Computed values

[r2SCAN] F6Mg2Sn [P-62m]: directional harmonic mean hole mass ⟨1/mh*⟩⁻¹ = 3.021 mₑ
[EV93] STe2Zn3 [Imm2] (remark: doubtful): directional harmonic mean hole mass ⟨1/mh*⟩⁻¹ = 0.294 mₑ
[r2SCAN+D3(BJ)] C6H6O7 [P212121], at 2 GPa: directional harmonic mean hole mass ⟨1/mh*⟩⁻¹ = 8.062 mₑ
[vdW-DF-cx] 2H-CuO2Y [P63/mmc], -1.5% biaxial strain in the (0001) plane (remark: doubtful): directional harmonic mean hole mass ⟨1/mh*⟩⁻¹ = 6.197 mₑ
[r2SCAN+D4] C4H8N10O8 [P-1], at 1 GPa (remark: doubtful): directional harmonic mean hole mass ⟨1/mh*⟩⁻¹ = 5.169 mₑ
[LDA] ordered ZnS0.25Te0.75 [P-43m]: directional harmonic mean hole mass ⟨1/mh*⟩⁻¹ = 0.203 mₑ
[r2SCAN] Cd5Mg2Te7 [R3m]: directional harmonic mean hole mass ⟨1/mh*⟩⁻¹ = 0.306 mₑ
[SCAN] TlF [Fm-3m]: directional harmonic mean hole mass ⟨1/mh*⟩⁻¹ = 0.491 mₑ
[r2SCAN] F2TeZr [Pmmn]: directional harmonic mean hole mass ⟨1/mh*⟩⁻¹ = 0.539 mₑ, median energy of optical excitations = 3.655 eV
[WC] Na2PbSe4Si [I-42m]: directional harmonic mean hole mass ⟨1/mh*⟩⁻¹ = 0.391 mₑ
[r2SCAN+D3(BJ)] ZnAl2Se4 [R-3m], +1% biaxial strain in the (0001) plane: directional harmonic mean hole mass ⟨1/mh*⟩⁻¹ = 0.712 mₑ, E(ε) − E(0) = 1.884 meV atom⁻¹, mean biaxial stress (tension positive) = 1.318 GPa
[BEEF-vdW] ordered Ba0.5Sr0.5ZrO3 [R3m] (remark: doubtful): directional harmonic mean hole mass ⟨1/mh*⟩⁻¹ = 1.370 mₑ
[rVV10] C4H3F2N [Pbca], at 3 GPa: directional harmonic mean hole mass ⟨1/mh*⟩⁻¹ = 1.873 mₑ
[r2SCAN] Pb4GaTaO8 [Cmmm], on the lattice of Ba4GaTaO8 (remark: doubtful): directional harmonic mean hole mass ⟨1/mh*⟩⁻¹ = 0.573 mₑ
[rSCAN] LuSe4Ta [P2/c]: directional harmonic mean hole mass ⟨1/mh*⟩⁻¹ = 0.336 mₑ
[PBEsol] Mg2O3Sr [Immm], on the lattice of BaMg2O3: directional harmonic mean hole mass ⟨1/mh*⟩⁻¹ = 0.862 mₑ
[PBEsol] GeO2Sr2Te2 [C2/m], at 1.5 GPa: directional harmonic mean hole mass ⟨1/mh*⟩⁻¹ = 0.333 mₑ
[r2SCAN+D3(BJ)] C8H6N2O2Se4 [P-1], +0.8% biaxial strain in the (100) plane: directional harmonic mean hole mass ⟨1/mh*⟩⁻¹ = 0.527 mₑ, E(ε) − E(0) = 0.060 meV atom⁻¹, mean biaxial stress (tension positive) = 0.097 GPa
[PBEsol+D3] Br3Te [Cm]: directional harmonic mean hole mass ⟨1/mh*⟩⁻¹ = 2.082 mₑ
[LAK] BaTiTe3 [P3m1]: directional harmonic mean hole mass ⟨1/mh*⟩⁻¹ = 0.844 mₑ
[PBEsol] ordered MgSe0.8Te0.2 [I4/m]: directional harmonic mean hole mass ⟨1/mh*⟩⁻¹ = 0.342 mₑ
[PBEsol] GeMg2S4 [P-3m1], on the lattice of Mg2SiS4: directional harmonic mean hole mass ⟨1/mh*⟩⁻¹ = 2.131 mₑ, modulus of rigidity (Hill average) = 28.17 GPa, Young's modulus E in the Hill approximation = 73.42 GPa, stiffness matrix element C11 = 87.06 GPa, stiffness matrix element C12 = 44.64 GPa
[LDA] C7H3F2N [P21/m] (remark: doubtful): directional harmonic mean hole mass ⟨1/mh*⟩⁻¹ = 3.113 mₑ
[r2SCAN] ordered Mg0.75Zn0.25Ge2O5 [Pm]: directional harmonic mean hole mass ⟨1/mh*⟩⁻¹ = 2.063 mₑ, median energy of optical excitations = 11.03 eV